DFT results

LDA gives Li4SiGe3O10 (P1) an excess enthalpy over a mechanical mixture of Ccc2 Li2Si2O5 and Ccc2 Li2Ge2O5 of 2.851 meV per atom.